Simulation summary

Within DFT (PBE), LiCrF4 [P2/m, monoclinic] is found to have a net moment of 0.5 μB per atom. A sheet of TaNbMo2O11 [R3m] (1 layer) was studied in HSE06@PBE, where its calculated smallest direct gap equals 4.282 eV. In(110) surface [Im-3m, cubic] (film thickness 13.2 Å) was studied in DFT-LDA, where its density of states within about 0.2 eV of the Fermi level equals 0.573 states/eV per atom. Within PET-OMAD-S (machine-learned potential), W4Mo3 [I4/mmm, tetragonal] is found to have an elastic constant C44 of 102.9 GPa, a Poisson's ratio (Hill average) of 0.328, a longitudinal speed of sound in a polycrystal of 5.229 km/s, a transverse speed of sound in a polycrystal of 2.645 km/s and an elastic Debye temperature of 353.8 K.